Within DFT-r2SCAN, Ge₂Si₅C(0 1 0) (space group Cm) (slab thickness = 7.3 Å) is found to have a mean distance to the nearest neighbour of 2.114 Å, a distance between the film's outermost nuclei of 6.706 Å and a shortest distance between two atoms of 1.782 Å. A neutral Te vacancy (site 4 of 7) in Zr3TiSeTe7 (space group P3m1) (36-atom cell, from the pure elements) was studied in DFT (LDA) (remark: doubtful: it includes the strain energy of another functional's geometry), where its formation energy equals 2.6 eV. AlGaPAs(112̄0) (space group P3m1) (slab thickness = 3.9 Å) was studied in TASK, where its ionization potential equals 6.0 eV. Zn₄Eu₂SiGe₃ (space group Amm2) was studied in DFT-HSE06 (remark: doubtful: it includes the strain energy of another functional's geometry), where its energy of mixing from EuZn2Si2 and EuZn2Ge2 in the I4/mmm structure equals -0.512 meV/atom. Within DFT (LDA), the (110) surface of SrCaAg (space group C2/m) (16.1 Å film) is found to have a work function of 1.6 eV. Within r2SCAN+rVV10, the point defect Y_La in In₅CoLa (space group P4/mmm) (1/4 substitution) is found to have a density of states within about 0.4 eV of the Fermi level of 0.419 states/eV per atom. Within DFT (LDA), Sn₂Ag₃Au₄(1 1 0) (space group C2/m) (slab thickness = 7.7 Å) is found to have a density of states within about 0.2 eV of the Fermi level of 0.347 states/eV per atom. Within SCAN+rVV10, the point defect Ru_Ni⁰ (next to 11 Ni and 1 Ru) in Ni₈Ru (space group I4/mmm) (27-atom supercell) (remark: doubtful) is found to have a net spin moment of the cell of 22.98 μB. Within DFT-HSE06, W₅Nb₂ (space group R3̄m) is found to have a density of states within about 0.2 eV of the Fermi level of 0.337 states/eV per atom. CuRh₄(1 1 0) (space group I4/m) (slab thickness = 4.2 Å) was studied in r2SCAN+SOC, where its work function equals 4.7 eV. The point defect Pb_Sn in BiSn₄La₃ (space group I4/mcm) (1/16 substitution) was studied in r2SCAN+SOC, where its density of states within about 0.4 eV of the Fermi level equals 0.540 states/eV per atom. Within DFT-r2SCAN, SnIn₄(1 0 1) (space group P4/nbm) (slab thickness = 9.2 Å) is found to have a mean distance to the nearest neighbour of 2.989 Å, a distance between the film's outermost nuclei of 7.997 Å and a shortest distance between two atoms of 2.944 Å. AuAsO₄(1 0 0) (space group I4̄) (slab thickness = 15.1 Å) was studied in DFT-r2SCAN, where its ionization potential equals 8.2 eV. The (001) surface of CsVSe2 (space group C2/c) (5.3 Å film) was studied in DFT (LDA), where its largest spin moment on one atom equals 2.260 μB. Within DFT (LDA), rutile TiO₂(0 0 1) (slab thickness = 4.4 Å) (remark: doubtful: it includes the strain energy of another functional's geometry) is found to have a surface energy of 2.5 J/m². In the lab, TiO2 (rutile, P42/mnm) shows a mean surface energy of 2.2 J/m² (anhydrous surface). Ni₆PdCo₂ (space group C2/m) was studied in DFT-HSE06, where its calculated band gap equals 0.0 eV. Within PET-OMAD-S (machine-learned potential), Zr₂Hf₃CN₄ (space group I4/mmm) is found to have a formation energy of -1.8 eV per atom. Within DFT-r2SCAN, a (010) film of BeZnSe2 (about 8 Å thick ({110} on the underlying cubic axes)) is found to have an ionization potential of 5.9 eV. Pb₂SrO₂BrCl (space group P1̄) was studied in rev-vdW-DF2, where its formation energy equals -1.8 eV per atom. The point defect V_Zr⁰ in Ni₃ZrGe₂ (space group P6₃/mmc) (36-atom supercell) was studied in DFT-r2SCAN, where its mean outward shift of the defect site's first shell of neighbours equals -0.044 Å and its largest shift of a host atom equals 0.207 Å. Rhenium on the tin site in RhSn₂ (space group I4/mcm) (1 in 16) was studied in DFT (LDA) (remark: doubtful: it includes the strain energy of another functional's geometry), where its substitution energy equals 3.2 eV. Within DFT-r2SCAN, the point defect In_Mo (site 3 of 3) in CrMo₇N₈ (space group P3m1) (1/14 substitution) is found to have a density of states within about 0.4 eV of the Fermi level of 0.372 states/eV per atom, a spin polarisation near the Fermi level of -11.07 %, a net spin moment of the cell of 3.743 μB and a largest spin moment on one atom of 2.109 μB. Within DFT (LDA), HfO₂(1 0 0) (space group Pbcn) (slab thickness = 9.8 Å) is found to have an ionization potential of 7.7 eV. Within SevenNet-l3i5 (machine-learned potential), Co₄NbTa₃P₄ (space group Pm) is found to have a volume of 13 Å³ per atom. A thin film exposing the (112̄0) face of PtY₂As₂ (about 8 Å thick, orientation given in the ordered crystal's axes, with nickel in place of the outermost platinum) was studied in HISS, where its calculated smallest direct gap equals 0.486 eV. Ru substituting for Zn in ilmenite-type ZnSnO3 (space group R-3) (1 in 8) was studied in DFT-r2SCAN, where its substitution energy equals 3.1 eV. The point defect Cl_S (site 1 of 3) in Zn₈S₃Se₄Te (space group Pm) (1/6 substitution) was studied in DFT-HSE06, where its calculated widest gap near the Fermi level equals 1.764 eV and its calculated gap between filled and empty levels equals 0.000 eV. Within DFT-r2SCAN, Au₂Sr₂Ba₅ (space group P3̄m1) is found to have a lattice constant a of 4.585 Å and a lattice constant c of 26.21 Å. Within DFT-r2SCAN, Pt₃Co₇ (space group C2/m) is found to have a bulk modulus of 211 GPa. The point defect Nᵢ⁰ in FeCa₆N₅ (space group P6₃/mcm) (24-atom cell, chemical potentials of the pure elements) was studied in DFT-r2SCAN, where its formation energy equals 0.2 eV. Within r2SCAN+SOC, SnZnPd₂La₂ (space group Pmc2₁) is found to have a calculated band gap of 0.0 eV. The point defect V_N⁰ in SnBa₃N (space group P6₃/mmc) (30-atom supercell) was studied in DFT-r2SCAN, where its density of states within about 0.4 eV of the Fermi level equals 0.727 states/eV per atom.